Calculated properties

[r2SCAN meta-GGA] monoclinic Mn₆N [C2/m]: volume = 13.2 Å³ per atom
[r2SCAN meta-GGA] (001)-oriented orthorhombic Na₂NiSe₂ surface [Cmc2₁], nonmagnetic calculation: specific surface energy = 0.27 J m⁻²
[r2SCAN meta-GGA] InGeS3 [P-31m]: density = 3.98 g/cc, ΔE vs. competing phases = 7 meV atom⁻¹, E_coh = 3.59 eV/atom
[r2SCAN meta-GGA] monoclinic Ga₂Si₂O₇ [C2/m]: density = 4.47 g/cc, ΔE vs. competing phases = 60 meV atom⁻¹, E_coh = 5.71 eV/atom
[r2SCAN meta-GGA] tetragonal Cu₃AlS₄ [I4̄2m]: net magnetic moment μ = 0.00 Bohr magnetons per atom
[r2SCAN meta-GGA] tetragonal Mn₂Al [I4/mmm]: B_0 = 87 GPa
[a learned potential, quasi-harmonic to first order, on a structure that the potential relaxed and DFT didn't] cubic CoAl₂O₄ [Fd3̄m]: orientationally averaged coefficient of linear thermal expansion α at 300 K from a machine-learned interatomic potential = 5.2 ppm/K, average coefficient of linear thermal expansion between 300 and 1000 K from a machine-learned interatomic potential = 7.1 ppm/K, Grüneisen parameter γ at 300 K (MLIP) = 1.12, MLIP-predicted isochoric thermal pressure coefficient at 300 K = 3.30 MPa/K, a-axis CTE at 300 K (MLIP) = 5.2 ppm/K, α_b (300 K, MLIP) = 5.2 ppm/K; vs experiment: linear thermal expansion coefficient = 8.7 10⁻⁶/K (spinel, listed for 800 °C), linear thermal expansion coefficient = 8.52 10⁻⁶/K (298 to 1273 K)
[r²SCAN+U+rVV10] cubic Cu₅FeO₈ [F4̄3m]: site magnetic moment (max.) = 3.71 μ_B, spontaneous magnetization = 0.25 T, FM stabilisation energy against the most favourable competing order = -89 meV per magnetic atom
[r²SCAN+U] PbTiO4 [I41md]: net magnetic moment μ = 0.00 Bohr magnetons per atom
[HSE06 with spin-orbit coupling] CuMg2InSe4 [I-42m]: HSE06 linear spin-splitting constant α_CBM = 0.00 eV Å, Rashba contribution to the spin texture at the conduction band edge (HSE06) = 0.00 %, HSE06 VBM valley splitting = 0.000 meV, offset of the smallest direct gap above the band gap from the HSE06 hybrid functional with spin-orbit interaction = 0.00 eV
[r2SCAN meta-GGA] PdAu [R-3m], (0001) surface: specific surface energy = 1.30 J m⁻²
[HSE06 hybrid DFT] monoclinic Mg₂Cd₃TeS₄ [Cm]: theoretical electronic band gap = 1.81 eV